scalar-relativistic r2SCAN run on an isolated pair of neutral Li and Ti atoms, lowest electronic state found finished: highest occupied orbital energy (0.3 Å apart) = -3.83 eV, highest occupied orbital energy (0.35 Å apart) = -3.84 eV, highest occupied orbital energy (0.4 Å apart) = -3.95 eV, highest occupied orbital energy (0.45 Å apart) = -3.91 eV, highest occupied orbital energy (0.5 Å apart) = -3.48 eV, highest occupied orbital energy (0.6 Å apart) = -4.77 eV